First-principles data

PBEsol+DMFT gives the (11-20) face of Co2BiO6 in P-31m, #162 (thickness t = 4.9 Å) a maximum long-time d-shell magnetic moment in the paramagnetic phase of 0.933 Bohr magnetons, a max. instantaneous d moment of 1.734 Bohr magnetons and an effective mass enhancement of 2.547.